Q: What does DFT (r2SCAN) give for Ti3PdZn6 in P21/m?
A: The average Bader volume per Ti atom is 12.0 Å3, the average Bader volume per Pd atom is 17.8 Å3 and the average Bader volume per Zn atom is 15.8 Å3.

Task: estimate the r2SCAN+rVV10 result for MnTa2Se5 in Cmcm.
Answer: average Bader volume per Mn atom 12.4 Å3, average Bader volume per Ta atom 13.8 Å3 and average Bader volume per Se atom 28.9 Å3

Task: estimate the DFT (r2SCAN) result for Ta2IrB2 in Immm.
Answer: average Bader volume per Ta atom 12.4 Å3, average Bader volume per Ir atom 17.4 Å3 and average Bader volume per B atom 8.8 Å3

Q: What does DFT (r2SCAN) give for Ca2In17 in R-3m?
A: The average Bader volume per Ca atom is 16.2 Å3 and the average Bader volume per In atom is 28.3 Å3.

Task: estimate the DFT (r2SCAN) result for LaFeZn11 in C2/m.
Answer: average Bader volume per La atom 21.7 Å3, average Bader volume per Fe atom 13.7 Å3 and average Bader volume per Zn atom 15.2 Å3

Task: estimate the r2SCAN+rVV10 result for defect chalcopyrite cadmium indium telluride.
Answer: average Bader volume per Cd atom 24.4 Å3, average Bader volume per In atom 24.6 Å3 and average Bader volume per Te atom 43.3 Å3

Task: estimate the DFT (r2SCAN) result for TiPdZn in I4mm.
Answer: average Bader volume per Ti atom 10.6 Å3, average Bader volume per Pd atom 19.4 Å3 and average Bader volume per Zn atom 14.7 Å3

Task: estimate the DFT (r2SCAN) result for Ti2V4Fe3C3 in C2/c.
Answer: average Bader volume per Ti atom 10.1 Å3, average Bader volume per V atom 9.4 Å3, average Bader volume per Fe atom 16.2 Å3 and average Bader volume per C atom 10.9 Å3

Q: What does DFT (r2SCAN) give for BaCu3Si2 in C2/m?
A: The average Bader volume per Ba atom is 27.6 Å3, the average Bader volume per Cu atom is 15.3 Å3 and the average Bader volume per Si atom is 20.0 Å3.

Q: What does DFT (r2SCAN) give for Y3Pd2Al4 in C2/m?
A: The average Bader volume per Y atom is 16.0 Å3, the average Bader volume per Pd atom is 30.1 Å3 and the average Bader volume per Al atom is 19.6 Å3.

Task: estimate the DFT (r2SCAN) result for HfPt4Zn2In in P4/mmm.
Answer: average Bader volume per Hf atom 11.9 Å3, average Bader volume per Pt atom 20.2 Å3, average Bader volume per Zn atom 11.3 Å3 and average Bader volume per In atom 13.7 Å3

Task: estimate the r2SCAN+rVV10 result for Cs2Rb3InCl6 in C2/m.
Answer: average Bader volume per Cs atom 38.7 Å3, average Bader volume per Rb atom 29.0 Å3, average Bader volume per In atom 34.3 Å3 and average Bader volume per Cl atom 38.7 Å3

Task: estimate the r2SCAN+rVV10 result for CoVTe4 in Pmn21.
Answer: average Bader volume per Co atom 12.1 Å3, average Bader volume per V atom 11.1 Å3 and average Bader volume per Te atom 30.9 Å3

Q: What does r2SCAN+rVV10 give for KYCuS3 in P21/m?
A: The average Bader volume per K atom is 20.5 Å3, the average Bader volume per Y atom is 14.2 Å3, the average Bader volume per Cu atom is 12.6 Å3 and the average Bader volume per S atom is 31.3 Å3.

Q: What does r2SCAN+rVV10 give for CH3NdO7S in P41?
A: The average Bader volume per Nd atom is 15.9 Å3, the average Bader volume per H atom is 2.9 Å3, the average Bader volume per C atom is 6.3 Å3, the average Bader volume per S atom is 3.3 Å3 and the average Bader volume per O atom is 14.7 Å3.

Q: What does r2SCAN+rVV10 give for MnInAlSe4 in I-4?
A: The average Bader volume per Mn atom is 15.4 Å3, the average Bader volume per In atom is 20.6 Å3, the average Bader volume per Al atom is 6.3 Å3 and the average Bader volume per Se atom is 35.7 Å3.

Task: estimate the DFT (r2SCAN) result for ZrOsP in P-62m.
Answer: average Bader volume per Zr atom 12.5 Å3, average Bader volume per Os atom 17.9 Å3 and average Bader volume per P atom 15.6 Å3

Q: What does r2SCAN+rVV10 give for Rb3NiO2 in P42/mnm?
A: The average Bader volume per Rb atom is 26.4 Å3, the average Bader volume per Ni atom is 25.7 Å3 and the average Bader volume per O atom is 17.6 Å3.

Q: What does DFT (r2SCAN) give for NbV5Mo6 in Immm?
A: The average Bader volume per Nb atom is 14.4 Å3, the average Bader volume per V atom is 10.9 Å3 and the average Bader volume per Mo atom is 17.9 Å3.

Q: What does DFT (r2SCAN) give for Ho2RhIn8 in P4/mmm?
A: The average Bader volume per Ho atom is 17.9 Å3, the average Bader volume per Rh atom is 21.2 Å3 and the average Bader volume per In atom is 24.7 Å3.

Q: What does DFT (r2SCAN) give for ScMg2Zr4 in Cmmm?
A: The average Bader volume per Sc atom is 15.9 Å3, the average Bader volume per Mg atom is 19.8 Å3 and the average Bader volume per Zr atom is 27.8 Å3.

Task: estimate the DFT (r2SCAN) result for Ta4CuB in P4/mcc.
Answer: average Bader volume per Ta atom 15.7 Å3, average Bader volume per Cu atom 14.4 Å3 and average Bader volume per B atom 11.2 Å3

Task: estimate the r2SCAN+rVV10 result for AlPSe4 in P222.
Answer: average Bader volume per Al atom 6.2 Å3, average Bader volume per P atom 14.9 Å3 and average Bader volume per Se atom 37.1 Å3

Q: What does DFT (r2SCAN) give for Ti5Ir6Al in Immm?
A: The average Bader volume per Ti atom is 8.9 Å3, the average Bader volume per Ir atom is 21.1 Å3 and the average Bader volume per Al atom is 4.6 Å3.

Task: estimate the DFT (r2SCAN) result for SrPdCu in P-6m2.
Answer: average Bader volume per Sr atom 19.2 Å3, average Bader volume per Pd atom 27.8 Å3 and average Bader volume per Cu atom 20.8 Å3

Q: What does r2SCAN+rVV10 give for Sr3BiAs in P21/c?
A: The average Bader volume per Sr atom is 23.0 Å3, the average Bader volume per Bi atom is 61.4 Å3 and the average Bader volume per As atom is 49.1 Å3.

Q: What does r2SCAN+rVV10 give for GaZr2Te4 in P2/m?
A: The average Bader volume per Ga atom is 22.8 Å3, the average Bader volume per Zr atom is 15.4 Å3 and the average Bader volume per Te atom is 40.2 Å3.

Q: What does DFT (r2SCAN) give for L12 YbTl3?
A: The average Bader volume per Yb atom is 18.4 Å3 and the average Bader volume per Tl atom is 29.9 Å3.

Task: estimate the r2SCAN+rVV10 result for cubic antiperovskite Rb3OBr.
Answer: average Bader volume per Rb atom 29.5 Å3, average Bader volume per O atom 20.4 Å3 and average Bader volume per Br atom 50.9 Å3

Task: estimate the DFT (r2SCAN) result for Au3GaSn2 in I4/mmm.
Answer: average Bader volume per Au atom 25.3 Å3, average Bader volume per Ga atom 15.6 Å3 and average Bader volume per Sn atom 20.0 Å3

Task: estimate the DFT (r2SCAN) result for α-Cu7PSe6.
Answer: average Bader volume per Cu atom 14.1 Å3, average Bader volume per P atom 14.3 Å3 and average Bader volume per Se atom 24.2 Å3

Task: estimate the r2SCAN+rVV10 result for KAgPuTeSe2 in P21/m.
Answer: average Bader volume per K atom 21.4 Å3, average Bader volume per Ag atom 20.9 Å3, average Bader volume per Pu atom 20.5 Å3, average Bader volume per Te atom 42.9 Å3 and average Bader volume per Se atom 35.2 Å3